According to r²SCAN shifted to the HSE06 gap, triclinic Ca3(BO3)2 in P-1 has a direct absorption onset at α = 1 μm⁻¹ of 6.91 eV, a calculated energy difference ΔE (absorption onset minus band gap) of 1.07 eV, a direct absorption onset at α = 10 μm⁻¹ of 7.71 eV, a 589 nm absorption coefficient due to k-conserving transitions of 0.00 per μm and an ideal solar cell efficiency for a 0.5 μm thick absorber with direct absorption only of 0.0 %.

At the r²SCAN+rVV10 shifted to the HSE06 gap level, C7H7BrO2 in P21 shows a direct absorption onset at α = 1 μm⁻¹ of 5.85 eV, a calculated energy difference ΔE (absorption onset minus band gap) of 0.07 eV, a direct absorption onset at α = 10 μm⁻¹ of 5.85 eV, a 589 nm absorption coefficient due to k-conserving transitions of 0.00 per μm and an ideal solar cell efficiency for a 0.5 μm thick absorber with direct absorption only of 0.0 %.

At the r²SCAN shifted to the HSE06 gap level, triclinic Hf2ON2 in P1 shows a direct absorption onset at α = 1 μm⁻¹ of 3.68 eV, a calculated energy difference ΔE (absorption onset minus band gap) of 0.63 eV, a direct absorption onset at α = 10 μm⁻¹ of 4.19 eV, a 589 nm absorption coefficient due to k-conserving transitions of 0.00 per μm and an ideal solar cell efficiency for a 0.5 μm thick absorber with direct absorption only of 1.3 %.

At the r²SCAN+rVV10 shifted to the HSE06 gap level, triclinic C14H28Al4B2Br14N4 in P-1 shows a direct absorption onset at α = 1 μm⁻¹ of 3.64 eV, a calculated energy difference ΔE (absorption onset minus band gap) of 0.02 eV, a direct absorption onset at α = 10 μm⁻¹ of 3.64 eV, a 589 nm absorption coefficient due to k-conserving transitions of 0.00 per μm and an ideal solar cell efficiency for a 0.5 μm thick absorber with direct absorption only of 0.5 %.

According to r²SCAN+rVV10 shifted to the HSE06 gap, monoclinic KAgY2Br8 in P2/m has a direct absorption onset at α = 1 μm⁻¹ of 4.49 eV, a calculated energy difference ΔE (absorption onset minus band gap) of 0.71 eV, a direct absorption onset at α = 10 μm⁻¹ of 5.05 eV, a 589 nm absorption coefficient due to k-conserving transitions of 0.00 per μm and an ideal solar cell efficiency for a 0.5 μm thick absorber with direct absorption only of 0.0 %.

According to r²SCAN shifted to the HSE06 gap, ferroelectric RbH2PO4 in Fdd2 has a direct absorption onset at α = 1 μm⁻¹ of 7.79 eV, a calculated energy difference ΔE (absorption onset minus band gap) of 0.64 eV, a direct absorption onset at α = 10 μm⁻¹ of 8.97 eV, a 589 nm absorption coefficient due to k-conserving transitions of 0.00 per μm and an ideal solar cell efficiency for a 0.5 μm thick absorber with direct absorption only of 0.0 %.

At the r²SCAN+U shifted to the HSE06 gap level, monoclinic Li4MnTaO6 in C2 shows a direct absorption onset at α = 1 μm⁻¹ of 2.89 eV, a calculated energy difference ΔE (absorption onset minus band gap) of 0.26 eV, a direct absorption onset at α = 10 μm⁻¹ of 4.68 eV, a 589 nm absorption coefficient due to k-conserving transitions of 0.00 per μm and an ideal solar cell efficiency for a 0.5 μm thick absorber with direct absorption only of 3.5 %.

At the r²SCAN+rVV10 shifted to the HSE06 gap level, triclinic C15H17FN2O2 in P-1 shows a direct absorption onset at α = 1 μm⁻¹ of 4.09 eV, a calculated energy difference ΔE (absorption onset minus band gap) of 0.04 eV, a direct absorption onset at α = 10 μm⁻¹ of 4.11 eV, a 589 nm absorption coefficient due to k-conserving transitions of 0.00 per μm and an ideal solar cell efficiency for a 0.5 μm thick absorber with direct absorption only of 0.0 %.